First-principles data

We ran r2SCAN on Au substituting for Co (site 2 of 3) in Co5Al4Ge (P4/mmm) (1 in 20) (remark: doubtful) and found that its D(E) averaged from about 0.4 eV below to about 0.4 eV above E_F is 0.315 states/eV per atom, its electron spin polarization in an energy window around E_F is 35.46 %, its net μ_spin per cell is 8.541 μ_B and its max. atomic spin moment m_s is 0.907 μ_B.